DFT results

DFT-HSE06 run on Au2BaP4 in Fddd, orthorhombic, pressurized to 6 GPa finished: d_max from P to its first coordination shell = 2.341 angstrom, volume change = -11.55 %